SevenNet-0 (machine-learned potential) run on GdSeO3Cl (space group Pnma), P substituting for O (2-fold site), 1 in 12 finished: substitutional energy = 4.26 eV
HSE12 run on Ag2CdSiS4 (space group I-42m), (100) surface, 11.0 Å film finished: ionization potential (IP) = 6.99 eV
PBEsol run on tetragonal MgSc2CSb (space group P4/mmm, No. 123), neutral C self-interstitial, vs. pure elements, 30 atoms/cell finished: E_f = 1.11 eV
MACE-MPA-0 (machine-learned potential) run on cubic AuSnSb (space group F-43m, No. 216) finished: V/N = 27.0 A^3/atom
HSEsol+SOC run on (100)-oriented tetragonal TaNO surface (space group I4_1md, No. 109), 7.8 Å thick film (remark: doubtful: it includes the strain energy of another functional's geometry) finished: surface energy = 1.07 J/m2
TASK run on tetragonal K3PtH5 (space group P4/mbm, No. 127), substitutional Li on the Pt site, substitution level 1/4 finished: total spin magnetic moment of the cell = 1 Bohr magnetons, maximum local spin moment = 0.113 Bohr magnetons
HSE12 run on Zr5V2C2N5 (space group P1), neutral N vacancy (site 3 of 5), 28-atom cell (remark: doubtful: the cells may differ in a second way, such as a distortion that only some of them made, so their differences needn't come from the stated change) finished: density of electronic states g(E) within roughly 0.4 eV on either side of the Fermi level = 0.225 states/eV per atom
HSE06 run on Sc4GaC2Bi (space group P-6m2), (11-20) surface, 6.7 Å film (remark: doubtful: it includes the strain energy of another functional's geometry) finished: surface energy = 1.37 J/m2